rev-vdW-DF2 run on Hf3TaSe7Te in P3m1, No. 156, neutral selenium monovacancy (site 1 of 7), 36-atom supercell, elemental reference states (remark: doubtful: it includes the strain energy of another functional's geometry) finished: defect formation enthalpy ΔH_f = 3.93 eV
LAK run on InAlMgO4 in R3m (remark: doubtful) finished: directional harmonic mean hole mass ⟨1/m_h*⟩⁻¹ = 2.596 m0
DFT (PBEsol) run on MgZnO2 in R-3m, neutral Zn-on-Mg antisite, under +2.4% of biaxial strain in the (0001) plane ({111} on the underlying cubic axes), 28-atom cell, from the pure elements finished: defect formation enthalpy ΔH_f = 2.83 eV
r2SCAN meta-GGA run on MoRe3S4Te4 in R3m, No. 160, neutral tellurium monovacancy (next to 3 Re), 24-atom supercell, elemental reference states (remark: doubtful: it includes the strain energy of another functional's geometry) finished: defect formation enthalpy ΔH_f = 2.41 eV